Simulation summary

Hf5TiN5 (space group C2/m, No. 12)
functional: r2SCAN
shear modulus: 139 GPa
Young's modulus: 351 GPa

AlOsO4 (space group Cmmm, No. 65)
functional: r2SCAN
shear modulus: 128 GPa
Young's modulus: 326 GPa